molybdenum deposition on a Mo(110) substrate by thermal ALD with sequential CpMo(NO)(CO)2 and (CH3)3CNH2 exposures, doses: 10 Pa for 2 s then 100 Pa for 10 s, with 5 s purges; a mean-field microkinetic model on RPBE//rev-vdW-DF2 (worse than guessing on published processes) (remark: this model missed its lab check; the model has no sink for the precursor's carbon, so any that stays limits growth; no growth of Mo, with solid C favoured; that may be false, as this functional puts deposition too far uphill); net Mo growth per cycle (100 °C) 0.00 atoms/nm²; net Mo growth per cycle (200 °C) 0.00 atoms/nm²; net Mo growth per cycle (300 °C) 0.00 atoms/nm²